Simulation summary

Sc5In4Ga (P4/mmm); r2SCAN+SOC (remark: doubtful: it includes the strain energy of another functional's geometry); formation energy per atom -0.57 eV per atom